Calculated properties

## GeSi6C6Sn (R3m), -2% uniaxial strain along [11-20]
PBE results
volume per atom: 12 Å^3/atom

## CoTi2Al (#160)
LDA results
calculated bandgap energy: 0.0 eV

## ordered Hf0.75Zr0.25Se2 (#38), under biaxial strain of -0.5% in the (001) plane
PBEsol results
volume per atom: 23 Å^3/atom

## Mg3Au (P63/mmc)
PET-MAD-S 1.6 (machine-learned potential) results
E_f: -0.4 eV/atom

## Zr2CSn MAX phase, under biaxial strain of -1.5% in the (0001) plane
r2SCAN results
out-of-plane strain ε⊥ for the (0001) orientation: 1.193 %

## NbAs (#225)
r2SCAN results
near-Fermi-level density of states (DOS, window half-width ≈ 0.2 eV): 0.869 states/eV per atom
average Fermi velocity: 5.712 10⁵ m/s

## marcasite RuP2
MACE-MPA-0 (machine-learned potential) results
remark: without LO-TO splitting
highest optical phonon frequency at Γ: 419 cm-1

## B2 CoFe (#221), -3.6% (001) biaxial strain, out-of-plane dimension fixed
PET-OMat-S (machine-learned potential) results
remark: without LO-TO splitting
highest optical phonon frequency at Γ: 278 cm-1

## ordered Cd0.5Hg0.5CaS2 (#156)
MACE-MPA-0 (machine-learned potential) results
shear modulus (VRH average): 7.32 GPa
modulus of elasticity (Hill average): 20.71 GPa
elastic stiffness constant C11: 55.63 GPa
elastic stiffness constant C12: 35.35 GPa
elastic stiffness constant C13: 30.57 GPa
elastic stiffness constant C33: 57.57 GPa

## half-Heusler ScAuSn (F-43m)
PBE results
remark: doubtful: the gap is so narrow that the bands may be crossed or inverted
calculated bandgap energy: 0.1 eV

## ScInO3 (#155), +2% (0001) biaxial strain, out-of-plane dimension fixed
PBE results
electron band mass: 0.33 m0

## Cd6S2SeTe3 (#8), under biaxial strain of +2% in the (001) plane
PBE+D3 results
calculated bandgap energy: 0.6 eV

## Cd4SSeTe2 (Pm), +3% biaxial strain in the (001) plane, other dimensions held
PBEsol results
remark: without LO-TO splitting
highest optical phonon frequency at Γ: 235 cm-1

## TaNbVN3 (#187), P-6m2 configuration, 14% heteroatomic pairs
LAK results
near-Fermi-level density of states (DOS, window half-width ≈ 0.4 eV): 0.089 states/eV per atom

## GaB4P5 (Cm), +2.4% biaxial strain in the (001) plane
LAK results
electron band mass: 0.32 m0

## TiAl (#187), +2% (0001) biaxial strain, out-of-plane dimension fixed
PBE results
near-Fermi-level density of states (DOS, window half-width ≈ 0.2 eV): 1.355 states/eV per atom
average Fermi velocity: 2.801 10⁵ m/s
energy difference ΔE with respect to the unstrained lattice: 7.904 meV atom⁻¹
average in-plane normal stress (+ tensile, − compressive): 4.278 GPa

## NbPt3S6Se2 (#10)
GFN1-xTB (tight binding) results
volume per atom: 17 Å^3/atom

## LiInTe2 (#140)
PBE results
E_f: -0.5 eV/atom

## WTeO6 (#148), under biaxial strain of +2% in the (0001) plane
PBE results
energy difference ΔE with respect to the unstrained lattice: 2.659 meV atom⁻¹
average in-plane normal stress (+ tensile, − compressive): 2.060 GPa

## Si3GeSn2 (Imm2), +0.5% biaxial strain in the (001) plane
PBEsol results
longest Ge bond length in the first coordination shell: 2.612 Å
out-of-plane strain ε⊥ for the (001) orientation: -0.441 %

## Sr2ZrSnO6 (#87), under biaxial strain of +1% in the (110) plane
rigid-ion Morse (force field) results
energy difference ΔE with respect to the unstrained lattice: 3.065 meV atom⁻¹
average in-plane normal stress (+ tensile, − compressive): 3.473 GPa

## PdTe2, 2D sheet, biaxial strain ε∥ = +2%
PBEsol results
remark: without LO-TO splitting
highest optical phonon frequency at Γ: 220 cm-1

## LiCo3O6 (#12), under biaxial strain of -1% in the (001) plane
vdW-DF-C09 results
total magnetic moment per atom: 0.2 μB per atom

## ordered ZnGeAs0.5P1.5 (#5), 3 GPa
PBE+D3 results
calculated bandgap energy: 1.1 eV